First-principles data

r2SCAN+SOC run on rhombohedral GeP2Se6 (space group R3, No. 146) (remark: The undoped crystal's own electrons and holes change the coefficient by 10 μV/K or more up to 10¹⁸ per cm³ at 600 K and up to 10²⁰ at 900 K, and the second set's often at heavier doping and lower temperature too. Those values, of which some even have their sign reversed, hang on the gap, and on giving electrons and holes the same relaxation time. r2SCAN usually makes a gap too narrow. HSE06 gives these bands a gap of 1.01 eV) finished: intrinsic Seebeck coefficient at 600 K with DOS scattering = -436 μV K⁻¹, intrinsic Seebeck coefficient at 900 K with DOS scattering = -282 μV K⁻¹
HSE06+SOC run on monoclinic CuGaSeS (space group Cc, No. 9) finished: intrinsic Seebeck coefficient at 900 K with DOS scattering = -959 μV K⁻¹